- α-cristobalite SiO2(101) with 4.9 single silanols per nm², band of the O-H stretch of OH bonded to Si (one mode per cell) at the reacting site before the step Hf-O-H* + TiCl4 → Hf-O-TiCl3* + HCl (earlier: HfCl4 binds at O-H and loses Cl as HCl, then H2O replaces the grafted group's Cl with OH, releasing HCl (three times)), 1.6 nm² cell: rev-vdW-DF2 (remark: such values missed their lab check in r2SCAN+rVV10) harmonic vibrational frequency 3654 1/cm